Calculations on AlB3N4 (space group P-43m, #215) ([110]–[001] shear strain: +3.38%) with GGA-PBEsol yield an isotropic aggregate VP of 13.61 km s⁻¹, a speed of sound (shear waves, polycrystal) of 8.397 km s⁻¹ and a θD from the mean sound velocity of 1445 K.